## gaseous MoCl5(py), name: pentachloro(pyridine)molybdenum
ωB97X-D3(BJ) results
maximum Hirshfeld spin population on a single Cl atom: 0.07
pyridine ligand spin population (Hirshfeld): 0.02